- sodium acid fluoride (NaHF₂) in No. 58: r²SCAN average electron effective mass 0.60 m₀
- BaIn2O4 in P21/m: r²SCAN average electron effective mass 0.35 m₀
- Ra2HoCu2CoO7 in Pmmm: r2SCAN+U average electron effective mass 0.68 m₀
- gamma-iron(III) oxyhydroxide in No. 63: r2SCAN+U average electron effective mass 3.30 m₀